{"formula": "Pb5CdSeTe5", "sg": "No. 156", "xc": "WC", "remark": "doubtful: it includes the strain energy of another functional's geometry", "E_form [eV/atom]": -0.37}
{"formula": "antiperovskite Sc3TlC", "xc": "r2SCAN", "bulk modulus K [GPa]": 104}
{"formula": "V3GeN2", "sg": "No. 194", "case": "with the lattice vectors of Ti3GeN2", "xc": "r2SCAN", "remark": "doubtful", "near-Fermi-level density of states (DOS, window half-width ≈ 0.4 eV) [states/eV per atom]": 0.580, "spin polarization near the Fermi level [%]": -10.61, "highest spin magnetic moment among all atomic sites [Bohr magnetons]": 1.741}
{"formula": "Bi7SbS12", "sg": "No. 6", "xc": "r2SCAN+D3(BJ)", "E_form [eV/atom]": -0.49}
{"formula": "In4B2As5Sb", "sg": "No. 156", "xc": "r2SCAN", "calculated density [g/cm3]": 5.513, "avg. NN distance r_NN [Å]": 2.402, "lattice parameter along the a axis [Å]": 4.082, "c-axis lattice parameter [Å]": 20.39, "mean bond length between the In site and its 4 nearest neighbours [Å]": 2.620}
{"formula": "Nb2MoRu4Ag", "sg": "P4/mmm", "case": "-3% biaxial strain in the (001) plane", "xc": "MACE-MPA-0 (machine-learned potential)", "remark": "doubtful: it relaxed to a cell whose proportions differ from the given one's by over 8%", "cell volume per atom [Å³ per atom]": 15.4}
{"formula": "Pb5Bi2O2 (lead bismuth oxide)", "sg": "No. 123", "xc": "SCAN", "E_form [eV/atom]": -0.44}
{"formula": "Sr2Ca4SeTe5", "sg": "C2/m", "case": "+2% uniaxial strain along [010]", "xc": "GLLB-SC", "theoretical energy gap [eV]": 3.19}
{"formula": "D019 trititanium aluminide", "case": "+2.4% (10-10) biaxial strain", "xc": "PBEsol", "strain energy [meV atom⁻¹]": 12.58, "average in-plane stress (tensile positive) [GPa]": 5.160}
{"formula": "Fe10CoPt intermetallic", "sg": "No. 2", "xc": "HISS", "near-Fermi-level density of states (DOS, window half-width ≈ 0.4 eV) [states/eV per atom]": 0.285, "spin polarization near the Fermi level [%]": -29.52, "highest spin magnetic moment among all atomic sites [Bohr magnetons]": 3.158}
{"formula": "La2Pd6In intermetallic", "sg": "No. 164", "xc": "r2SCAN+SOC", "theoretical energy gap [eV]": 0.00}
{"formula": "Hf2ZrSiO8", "sg": "No. 6", "case": "with the lattice vectors of Hf2ZrTiO8", "xc": "PBEsol", "remark": "doubtful", "harmonic average of the effective mass of holes over crystal directions [m0]": 3.158}